Computed values

When the reaction Ti-O + H2S → Ti-SH + H-O of one molecule with one Ti-O bond in TiO2 (amorphous) (one representative bond, d(Ti–O) = 1.96 Å, forming ∠Ti–O–Ti = 99° and 102°, attacked Ti bound to 6 O, leaving O to 3 Ti) is calculated with r2SCAN+rVV10 (remark: a learned potential made the glass; other bonds change too), the zero-point correction ΔE_ZPE for the intact molecule adjacent to the bond before reaction (vs. isolated molecule and pristine glass) is 0.17 eV.

When the reaction Ge-S + NH3 → Ge-NH2 + H-S of one molecule with one Ge-S bond in GeS2 (amorphous) (single typical site: bond length 2.22 Å, Ge under attack with 4 S neighbors, departing S with 2 Ge neighbors and a bond angle of 100°) is calculated with r2SCAN+rVV10 (remark: a learned potential made the glass; other bonds change too), the zero-point correction ΔE_ZPE for the intact molecule adjacent to the bond before reaction (vs. isolated molecule and pristine glass) is 0.13 eV and the ZPE correction to the reaction energy (from the gas-phase molecule and pristine glass) is 0.00 eV.

We ran r2SCAN+rVV10 on the reaction Ge-O + NH3 → Ge-NH2 + H-O of one molecule with one Ge-O bond in GeO2 (amorphous) (at one typical 1.76 Å bond, attacked Ge bonded to O at 1.76, 1.76, 1.76 and 1.77 Å, leaving O bonded to 2 Ge at 126° to the bond) (remark: a learned potential made the glass; other bonds change too; includes a lasting rearrangement of the glass) and found that its zero-point correction ΔE_ZPE for the intact molecule adjacent to the bond before reaction (vs. isolated molecule and pristine glass) is 0.15 eV and its ZPE correction to the reaction energy (from the gas-phase molecule and pristine glass) is 0.11 eV.

When the reaction Si-Si + CH3OH → Si-OCH3 + H-Si of one molecule with one Si-Si bond in hydrogenated amorphous silicon (a-Si:H) containing 10% hydrogen (H12Si108 supercell) (one typical site, d(Si–Si) = 2.38 Å, attacked Si bound to 4 Si, leaving Si to 4 Si, ∠(attacked–leaving–neighbor) = 96°, 110°, 131°) is calculated with r2SCAN+rVV10 (remark: a learned potential made the glass; some cells of the glass have a lower form), the zero-point correction ΔE_ZPE for the intact molecule adjacent to the bond before reaction (vs. isolated molecule and pristine glass) is 0.05 eV.

We ran r2SCAN+rVV10 on the reaction Al-N + H2 → Al-H + H-N of one molecule with one Al-N bond in Al3O3N (amorphous) (local environment of one typical 1.89 Å bond: 1 O and 3 N around the attacked Al, 4 Al around the leaving N, whose remaining bonds make 82°, 88° and 114° with that bond) (remark: a learned potential made the glass) and found that its zero-point correction ΔE_ZPE for the intact molecule adjacent to the bond before reaction (vs. isolated molecule and pristine glass) is 0.24 eV.

When the reaction Si-Si + CH3OH → Si-OCH3 + H-Si of one molecule with one Si-Si bond in hydrogenated amorphous silicon-carbon alloy (a-SiC:H) with 42 at.% H (model composition Si40C44H60) (cleaving one typical 2.47 Å bond, attacked Si center with 3 C and 1 Si ligands, leaving Si with 3 C and 1 Si, angles to the bond at the leaving atom 101°, 110° and 119°) is calculated with r2SCAN+rVV10 (remark: the glass is a bond-switching model), the zero-point correction ΔE_ZPE for the intact molecule adjacent to the bond before reaction (vs. isolated molecule and pristine glass) is 0.13 eV, the zero-point correction to E_TS, with the free gas and the empty glass as reference is 0.03 eV and the ZPE correction to the reaction energy (from the gas-phase molecule and pristine glass) is 0.09 eV.

When the reaction Si-N + HCl → Si-Cl + H-N of one molecule with one Si-N bond in non-crystalline SiCN hydrogenated to 21 at.% H (cell formula Si46N32C26H28) (at one 1.71 Å bond picked for a low transition state and as typical, with the attacked Si bonded to 1 H and 3 N, and the leaving N to 1 H and 2 Si at angles of 92° and 131° to the bond) is calculated with r2SCAN+rVV10 (remark: the glass is a bond-switching model; this glass's gap and easiest reactions may be those of defects), the zero-point correction ΔE_ZPE for the intact molecule adjacent to the bond before reaction (vs. isolated molecule and pristine glass) is 0.05 eV.

We ran r2SCAN+rVV10 on the reaction Si-N + CH3OH → Si-OCH3 + H-N of one molecule with one Si-N bond in amorphous Si28B24N54C8H10 cell representing SiBCN with 8 at.% H (one representative bond, d(Si–N) = 1.75 Å, forming ∠Si–N–Si = 99° and 125°, attacked Si bound to 4 N, leaving N to 3 Si) (remark: the glass is a bond-switching model; this glass's gap and easiest reactions may be those of defects) and found that its zero-point correction ΔE_ZPE for the intact molecule adjacent to the bond before reaction (vs. isolated molecule and pristine glass) is 0.04 eV.

When the reaction Si-N + H2 → Si-H + H-N of one molecule with one Si-N bond in Si4O5N2 (amorphous) (one representative bond, length 1.71 Å, reacting Si center with 1 O and 3 N neighbors, departing N with 3 Si at 113° and 119° relative to the bond) is calculated with r2SCAN+rVV10 (remark: a learned potential made the glass), the zero-point correction ΔE_ZPE for the intact molecule adjacent to the bond before reaction (vs. isolated molecule and pristine glass) is 0.07 eV.

We ran r2SCAN+rVV10 on the reaction Hf-O + H2 → Hf-H + H-O of one molecule with one Hf-O bond in Hf2Si2O5N2 (amorphous) (one representative reaction site, r(Hf–O) = 2.33 Å, first shell of attacked Hf: 5 O + 2 N, of leaving O: 1 Si + 2 Hf, at 87° and 108° from the O–Hf bond) (remark: a learned potential made the glass) and found that its zero-point correction ΔE_ZPE for the intact molecule adjacent to the bond before reaction (vs. isolated molecule and pristine glass) is 0.20 eV.

When the reaction Se-Se + H2 → Se-H + H-Se of one molecule with one Se-Se bond in As2Se3 (amorphous) (one bond chosen as typical (2.37 Å), attacked Se coordinated by 1 Se and 1 As, leaving Se by 1 Se and 1 As, angle to the bond 101°) is calculated with r2SCAN+rVV10 (remark: a learned potential made the glass), the zero-point correction ΔE_ZPE for the intact molecule adjacent to the bond before reaction (vs. isolated molecule and pristine glass) is 0.08 eV and the ZPE correction to the reaction energy (from the gas-phase molecule and pristine glass) is 0.11 eV.

When the reaction Sr-O + H2 → Sr-H + H-O of one molecule with one Sr-O bond in SrTiO3 (amorphous) (at a representative 2.36 Å Sr–O bond, with the attacked Sr coordinated by 8 O, and the leaving O by 1 Ti and 3 Sr at 102°, 110° and 118° to that bond) is calculated with r2SCAN+rVV10 (remark: a learned potential made the glass), the zero-point correction ΔE_ZPE for the intact molecule adjacent to the bond before reaction (vs. isolated molecule and pristine glass) is 0.13 eV.

We ran r2SCAN+rVV10 on the reaction P=O + H2 → P(H)-OH of one molecule with one P=O bond in phosphosilicate glass (PSG) with P:Si = 1:8 (Si32P4O74 model) (for a typical P=O bond of 1.45 Å, d(P–O) = 1.45, 1.57, 1.57, 1.58 Å at the attacked P, doubly bonded O coordinated to 1 P) (remark: the glass is a bond-switching model) and found that its zero-point correction ΔE_ZPE for the intact molecule adjacent to the bond before reaction (vs. isolated molecule and pristine glass) is 0.03 eV, its zero-point correction to E_TS, with the free gas and the empty glass as reference is 0.12 eV and its ZPE correction to the reaction energy (from the gas-phase molecule and pristine glass) is 0.32 eV.

When the reaction Si-O + H2S → Si-SH + H-O of one molecule with one Si-O bond in hydrogen-free silicon oxycarbide glass with 9 atomic percent carbon (simulated as Si42C10O64) (for one 1.68 Å Si–O bond selected for low transition-state energy, attacked Si coordinated by 3 O and 1 C, leaving O by 2 Si, Si–O–Si angle 125°) is calculated with r2SCAN+rVV10 (remark: the glass is a bond-switching model), the zero-point correction ΔE_ZPE for the intact molecule adjacent to the bond before reaction (vs. isolated molecule and pristine glass) is 0.04 eV, the zero-point correction to E_TS, with the free gas and the empty glass as reference is -0.01 eV and the ZPE correction to the reaction energy (from the gas-phase molecule and pristine glass) is 0.15 eV.

When the reaction Sn-O + NH3 → Sn-NH2 + H-O of one molecule with one Sn-O bond in SnO2 (amorphous) (one representative bond, d(Sn–O) = 2.07 Å, forming ∠Sn–O–Sn = 113° and 128°, attacked Sn bound to 5 O, leaving O to 3 Sn) is calculated with r2SCAN+rVV10 (remark: a learned potential made the glass; other bonds change too; includes a lasting rearrangement of the glass), the zero-point correction ΔE_ZPE for the intact molecule adjacent to the bond before reaction (vs. isolated molecule and pristine glass) is 0.13 eV.